First-principles data

* ZrO2:(Al,H) in the polar Pca2₁ phase, 3.12% cation-site Al and 1.56% anion-site H, stress-free, one Zr31AlO63H SQS, monodomain, 1 = long axis, 3 = polarization direction with fluorite as the nonpolar reference: DFT-PBEsol (remark: not checked against measurements) elastic constant C44 81 GPa, elastic constant C55 79 GPa, elastic constant C66 116 GPa
* Hf0.5Zr0.5O2 (polar orthorhombic, No. 29) doped with Al and P on 6.25% and 6.25% of the cation sites respectively, stress-free, one Hf14Zr14Al2P2O64 SQS, monodomain, 1 = long axis, 3 = polarization direction with fluorite as the nonpolar reference: r2SCAN+rVV10 (remark: not checked against measurements) elastic constant C44 79 GPa, elastic constant C55 70 GPa, elastic constant C66 88 GPa
* Hf0.5Zr0.5O2 (polar orthorhombic, No. 29) doped with Ba and W on 3.12% and 3.12% of the cation sites respectively, stress-free, one Hf15Zr15BaWO64 SQS, monodomain, 1 = long axis, 3 = polarization direction with fluorite as the nonpolar reference: DFT (LDA) (remark: not checked against measurements) elastic constant C44 86 GPa, elastic constant C55 88 GPa, elastic constant C66 125 GPa
* lutetium-doped HfO2 in the polar Pca2_1 phase, Lu on 6.25% of cation sites with compensating V_O on 1.56% of O sites, ε_biax = 0%, (111) film, one Hf30Lu2O63 SQS, monodomain, axes: 1 long, 3 along P (P = 0 in fluorite): DFT-r2SCAN (remark: not checked against measurements) elastic constant C44 90 GPa, elastic constant C55 83 GPa, elastic constant C66 122 GPa
* polar orthorhombic ZrO2 with Sn substituting for 6.25% of the cations, ε_biax = -2%, (111) film, one Zr30Sn2O64 SQS, monodomain, axes: 1 long, 3 along P (P = 0 in fluorite): DFT (LDA) (remark: not checked against measurements) elastic constant C44 90 GPa, elastic constant C55 100 GPa, elastic constant C66 138 GPa
* praseodymium-doped ZrO2 in the polar Pca2_1 phase, Pr on 12.5% of cation sites with compensating V_O on 3.12% of O sites, stress-free, one Zr28Pr4O62 SQS, monodomain, 1 = long axis, 3 = polarization direction with fluorite as the nonpolar reference: DFT-PBEsol (remark: not checked against measurements; the polar phase is strongly distorted) elastic constant C44 63 GPa, elastic constant C55 56 GPa, elastic constant C66 73 GPa
* HfO2 (polar orthorhombic, No. 29) doped with Y and P on 3.12% and 3.12% of the cation sites respectively, stress-free, one Hf30YPO64 SQS, monodomain, 1 = long axis, 3 = polarization direction with fluorite as the nonpolar reference: r2SCAN+rVV10 (remark: not checked against measurements) elastic constant C44 91 GPa, elastic constant C55 85 GPa, elastic constant C66 125 GPa
* Pca21 Hf0.5Zr0.5O2 with S replacing 1.56% of the anions, stress-free, one Hf16Zr16O63S SQS, monodomain, 1 = long axis, 3 = polarization direction with fluorite as the nonpolar reference: r2SCAN+rVV10 (remark: not checked against measurements) elastic constant C44 89 GPa, elastic constant C55 94 GPa, elastic constant C66 130 GPa
* HfO2 (polar orthorhombic, No. 29) doped with La and P on 3.12% and 3.12% of the cation sites respectively, stress-free, one Hf30LaPO64 SQS, monodomain, 1 = long axis, 3 = polarization direction with fluorite as the nonpolar reference: DFT (LDA) (remark: not checked against measurements) elastic constant C44 89 GPa, elastic constant C55 87 GPa, elastic constant C66 124 GPa
* polar orthorhombic (Pca21) ZrO2 with C on 3.12% of the anion sites and compensating vacancies on 3.12% of the O sites, stress-free, Zr32C2O60 cell, single domain, axis 1 the long one and 3 along the polarization as counted from fluorite: r2SCAN+rVV10 (remark: not checked against measurements) elastic constant C44 72 GPa, elastic constant C55 74 GPa, elastic constant C66 102 GPa
* ZrO2:(La,H) in the polar Pca2₁ phase, 3.12% cation-site La and 1.56% anion-site H, stress-free, one Zr31LaO63H SQS, monodomain, 1 = long axis, 3 = polarization direction with fluorite as the nonpolar reference: DFT-PBEsol (remark: not checked against measurements) elastic constant C44 81 GPa, elastic constant C55 80 GPa, elastic constant C66 114 GPa
* holmium-doped Hf0.5Zr0.5O2 in the polar Pca2_1 phase, Ho on 18.8% of cation sites with compensating V_O on 4.69% of O sites, stress-free, one Hf13Zr13Ho6O61 SQS, monodomain, 1 = long axis, 3 = polarization direction with fluorite as the nonpolar reference: DFT (LDA) (remark: not checked against measurements; the polar phase is strongly distorted; a more distorted form of the stress-free polar phase is lower) elastic constant C44 57 GPa, elastic constant C55 59 GPa, elastic constant C66 78 GPa
* polar orthorhombic (Pca21) HfO2 with La on 6.25% of the cation sites and compensating vacancies on 1.56% of the O sites, with the dopants filling adjacent cation planes in turn, normal to the polar phase's c axis, stress-free, Hf30La2O63 cell, single domain, axis 1 the long one and 3 along the polarization as counted from fluorite: r2SCAN+rVV10 (remark: not checked against measurements) elastic constant C44 90 GPa, elastic constant C55 90 GPa, elastic constant C66 125 GPa
* HfO2 (polar orthorhombic, No. 29) doped with Si and Ce on 3.12% and 3.12% of the cation sites respectively, stress-free, one Hf30SiCeO64 SQS, monodomain, 1 = long axis, 3 = polarization direction with fluorite as the nonpolar reference: r2SCAN+rVV10 (remark: not checked against measurements) elastic constant C44 89 GPa, elastic constant C55 83 GPa, elastic constant C66 123 GPa
* magnesium-doped Hf0.75Zr0.25O2 in the polar Pca2_1 phase, Mg on 3.12% of cation sites with compensating V_O on 1.56% of O sites, stress-free, one Hf23Zr8MgO63 SQS, monodomain, 1 = long axis, 3 = polarization direction with fluorite as the nonpolar reference: DFT-r2SCAN (remark: not checked against measurements) elastic constant C44 88 GPa, elastic constant C55 82 GPa, elastic constant C66 122 GPa
* scandium-doped Hf0.25Zr0.75O2 in the polar Pca2_1 phase, Sc on 12.5% of cation sites with compensating V_O on 3.12% of O sites, stress-free, one Zr21Hf7Sc4O62 SQS, monodomain, 1 = long axis, 3 = polarization direction with fluorite as the nonpolar reference: r2SCAN+rVV10 (remark: not checked against measurements) elastic constant C44 64 GPa, elastic constant C55 56 GPa, elastic constant C66 86 GPa